We ran r2SCAN with semicore states on a Ga atom (bonded to 4 O at 1.83 to 1.92 Å) in a-InGaZnO₄ (cooling rate 270 K/ps) (quenched, defect-free, sample ID 4) (remark: such values missed their lab check; a learned potential made the glass) and found that its ⁷¹Ga quadrupole coupling constant (C_Q) is 18.7 MHz.